According to r2SCAN+rVV10, W(CO)6 on a Si(100)-(2×1) slab whose dimer atoms each carry one F (not dissociated, surface concentration 0.85E14 cm-2) has a net Bader charge on the adsorbate of 0.01 e and a vacuum level shift on adsorption of -0.36 eV.

At the rev-vdW-DF2 level, Ni(tmeda) adsorbed on Al-terminated Ni2Al3(10-11) (tmeda: tetramethylethylenediamine) shows a net Bader charge on the adsorbate of -1.38 e, a work function change on adsorption (one adsorbate per 1.21 nm²) of -1.34 eV and a highest harmonic wavenumber of the adsorbate of 3034 cm-1.

At the r2SCAN+rVV10 level, adsorbed TaF5 on the NH-terminated TiN(111) surface, with NH groups occupying all of the next N positions (not dissociated, surface concentration 1.08E14 cm-2) (remark: an idealized termination) shows a net Bader charge on the adsorbate of -0.26 e and a work function change on adsorption of 2.37 eV.

According to rev-vdW-DF2, Pt(111) with adsorbed cyclo-CH(O)CH2CH2CHCHCH2CH2CH has a net Bader charge on the adsorbate of -0.22 e, a work function change on adsorption (one adsorbate per 1.29 nm²) of -1.05 eV and a highest harmonic wavenumber of the adsorbate of 2966 cm-1.

According to rev-vdW-DF2, N2H4 adsorbed on Rh(111) precovered with 1.9 (MeCp) per nm² (1.57 nm² cell) has a net Bader charge on the adsorbate of 0.16 e, a work function change on adsorption of -0.07 eV and a highest harmonic wavenumber of the adsorbate of 3386 cm-1.

According to rev-vdW-DF2, atomic F adsorbed on Si-terminated TaSi2(10-12) precovered with 15.7 Si per nm² (1.53 nm² surface supercell) (remark: the layer has a lower arrangement that the search missed; the layer is metastable) has a net Bader charge on the adsorbate of -0.86 e, a work function change on adsorption of 0.10 eV and a highest harmonic wavenumber of the adsorbate of 619 cm-1.

According to rev-vdW-DF2, Ir(acac)3 adsorbed on Ir(111) precovered with 23.0 B per nm² (1.61 nm² cell, acac: acetylacetonate) (remark: the layer has a lower arrangement that the search missed; the search may have missed a lower arrangement of the layer) has a net Bader charge on the adsorbate of 0.13 e, a work function change on adsorption of -1.64 eV and a highest harmonic wavenumber of the adsorbate of 3112 cm-1.

According to rev-vdW-DF2, SiCl4 adsorbate on Ni/Si-terminated NiSi(111) with a preadsorbed dmap density of 1.9 nm⁻² (1.54 nm² cell, dmap: 1-dimethylamino-2-propoxide) (remark: the layer has a lower arrangement that the search missed) has a net Bader charge on the adsorbate of -0.05 e, a work function change on adsorption of 0.21 eV and a highest harmonic wavenumber of the adsorbate of 599 cm-1.